- RbV2Te2 [P4/mmm]: r2SCAN+rVV10 formation energy from the elements -0.6 eV atom⁻¹
- ZrCuGe [Pnma]: r2SCAN formation energy from the elements -0.6 eV atom⁻¹